Within r²SCAN with independent particles and HSE06's gap, where absorption reaches 1 per μm, gadolinium oxide fluoride [I4/m] (gap: HSE06, wavelength: 589, thickness: 500) is found to have an E(α = 1 μm⁻¹) of 6.33 eV.
Within DFT (PBE), W2FeBe3 [P6_3/mmc] is found to have a V/N of 11 Å3/atom.